* hafnium zirconate (HfZrO4) (space group Pc), F–Y defect pair (F_O–Y_Hf), polar orthorhombic phase, Hf and Zr in alternate (001) planes, charge +1, spin 1/2, on the O site with 2 Hf and 1 Zr at a mean 2.11 Å, about C1 symmetry, nucleus: Hf with 7 O at 2.00 to 2.25 Å, 3.13 Å from the atom with the most spin: r²SCAN on HSE06 geometries (remark: a lower, rearranged state exists; the isotropic part lacks core polarization) isotropic ¹⁷⁷Hf hyperfine coupling a -6.28 MHz, axial ¹⁷⁷Hf hyperfine coupling b (A∥ = a + 2b) 0.23 MHz
* o-hafnium dioxide (space group Pca21), C–vacancy defect pair (C_O–V_O), charge +3, spin 1/2, on the O site with 3 Hf at a mean 2.10 Å and the O site with 4 Hf at a mean 2.18 Å, about C1 symmetry, nucleus: Hf with 7 O at 2.03 to 2.26 Å, 4.72 Å from the atom with the most spin: DD-PBE0 on HSE06 geometries (remark: the electron may be partly the host's own; the isotropic part lacks core polarization) isotropic ¹⁷⁷Hf hyperfine coupling a 13.9 MHz, axial ¹⁷⁷Hf hyperfine coupling b (A∥ = a + 2b) 0.78 MHz
* hafnon (hafnium(IV) silicate), B–H defect pair (B_Si–H_i), charge +1, spin 1/2, about C1 symmetry, nucleus: Hf with 8 O at 2.05 to 2.33 Å, 2.33 Å from the atom with the most spin: HSE06 (remark: the isotropic part lacks core polarization) isotropic ¹⁷⁷Hf hyperfine coupling a -9.89 MHz, axial ¹⁷⁷Hf hyperfine coupling b (A∥ = a + 2b) -0.66 MHz
* α-Al2O3 (space group R-3c), Hf on Al's site next to N on O's site, charge +1, spin 1/2, about C1 symmetry, nucleus: Hf with 5 O at 1.97 to 2.14 Å and 1 N at 2.16 Å, part of the defect, 2.16 Å from the atom with the most spin: r²SCAN on HSE06 geometries (remark: the isotropic part lacks core polarization) isotropic ¹⁷⁷Hf hyperfine coupling a 41.4 MHz, axial ¹⁷⁷Hf hyperfine coupling b (A∥ = a + 2b) 10.2 MHz